| compound | symmetry | case | method | remark | result |
|---|---|---|---|---|---|
| Zr3N4 | P63/m | interstitial He | r²SCAN | - | binding energy of one added He atom -0.06 eV; volume that one added He atom takes up 1.0 Å³; change of the cell's net moment with one He atom added 0.00 μB |
| Th3P4 | I-43d | interstitial He | r²SCAN | - | binding energy of one added He atom -2.07 eV; volume that one added He atom takes up 4.9 Å³; change of the cell's net moment with one He atom added 0.00 μB |
| scandium hafnium titanium nitride (ScHf6TiN10) | C2/m | interstitial helium (He_i) | r²SCAN | - | binding energy of one added He atom -2.60 eV; volume that one added He atom takes up 8.9 Å³; change of the cell's net moment with one He atom added 0.00 μB |
| TiNiAl5 intermetallic | P4/mmm | interstitial helium (He_i) | r²SCAN | in a cell of 14 atoms | binding energy of one added He atom -1.81 eV; volume that one added He atom takes up 5.0 Å³ |